Computed values

Task: estimate the r²SCAN+U shifted to the HSE06 gap result for Na2AlCrO4 (space group P2/m).
Answer: index of refraction at 589 nm for light polarized perpendicular to the ab-plane 1.75, index of refraction along b at a wavelength of 589 nm 1.85 and n (E ∥ a, λ = 589 nm) 1.86

Q: What does r2SCAN give for Zn₃Ni₄Ti (space group #51)?
A: The first-neighbor distance r(Ni–Zn) is 2.48 angstrom and the first-neighbor distance r(Ti–Ni) is 2.53 angstrom.

Task: estimate the r2SCAN result for Pd₂Sr₃P₃ (space group #63) (remark: metallic, and in good metals electrons carry most of the heat).
Answer: K/G 1.71, longitudinal elastic wave velocity (v_l) 4.83 km/s, shear sound velocity 2.76 km/s, Debye sound velocity v_D 3.07 km/s, θ_D 323 K and minimum lattice thermal conductivity κ_min 0.72 W/m-K

Task: estimate the HSE06 result for Ti₂MnNiLi₂O₈ (space group #12).
Answer: calculated E_gap 2.72 eV